r²SCAN+rVV10 predicts that CaBi [#194] has a heat of formation of -0.94 eV/atom.